DFT-HSE06 run on 4H-CSi, C-on-Si antisite neighboring a Si vacancy (C_Si–V_Si), 4H polytype, charge -2, spin 1, on the hexagonal site of Si and the quasi-cubic site of Si, about C1 symmetry, nucleus: C with 4 C at 1.57 to 1.69 Å, part of the defect, 1.57 Å from the atom with the most spin finished: ¹³C Fermi contact term a = -15.1 MHz, axial component b of the carbon-13 hyperfine tensor (A∥ = a + 2b) = 0.42 MHz, N↑ − N↓ in the atom's Voronoi cell = -0.013 electrons, s-projected spin magnetization within the atom's PAW sphere = -0.005 electrons, l = 1 component of the spin population in the atom's PAW sphere = -0.021 electrons